Simulation summary

When a neutral Zr vacancy (6-fold site) in Zr3Pd4Ge2Si2 in C2/m (33-atom cell) is calculated with mBEEF, the DOS within ~0.4 eV of E$_{F}$ is 0.347 states/eV per atom.
We ran PBEsol on the (110) face of GaSc$_{2}$Zn in No. 225 (11.7 Å film) and found that its DOS within ~0.2 eV of E$_{F}$ is 0.984 states/eV per atom.
When a neutral Y vacancy in Mg2YBiO6 in R3 (40-atom cell) is calculated with r2SCAN, the average nearest-neighbor outward relaxation at the defect site is 0.169 Å and the displacement d$_{max}$ of the most displaced host atom is 0.238 Å.
We ran PBEsol on a neutral Mg vacancy (14-fold site) in Mg3ZrPd4 in P4/mmm (32-atom cell) and found that its DOS within ~0.4 eV of E$_{F}$ is 0.498 states/eV per atom.
When substitutional Ta (TaAg) in 2H-silver (1 in 36) is calculated with LDA (remark: doubtful: it includes the strain energy of another functional's geometry), the ΔE$_{sub}$ is 1.79 eV.
When a freestanding sheet of Bi$_{2}$Sb$_{2}$Sc$_{2}$Te$_{9}$ in No. 8 (1 layer) is calculated with HSE03, the calculated band gap is 1.27 eV.
When a neutral vacant S site (VS) (site 2 of 2) in S$_{4}$Se$_{3}$Zn$_{7}$ in No. 146 (28-atom cell) is calculated with DD-RSH-CAM, the calculated maximum gap around the Fermi energy is 3.166 eV and the calculated E$_{LUMO}$ − E$_{HOMO}$ is 3.166 eV.
When magnesium polonide in No. 216 is calculated with r2SCAN, the volume is 36.9 Å³/atom.
We ran rMS-RPBEl on Pd3TlH in Pm-3m (remark: doubtful: the average over energy may be far from the value at the Fermi level itself, and can even change the other way) and found that its DOS within ~0.4 eV of E$_{F}$ is 0.176 states/eV per atom.
When the (001) surface of FeCo2 in C2/m (11.9 Å film) is calculated with SOGGA, the calculated band gap is 0.00 eV.
When the (111) face of tricopper silicide in No. 221 (6.2 Å film) is calculated with HSE06 (remark: doubtful: it includes the strain energy of another functional's geometry), the specific surface energy is 1.01 J m⁻².
We ran HSE06 on the (010) face of Pt$_{2}$W in No. 71 (3.9 Å film) (remark: doubtful: it includes the strain energy of another functional's geometry) and found that its specific surface energy is 2.87 J m⁻².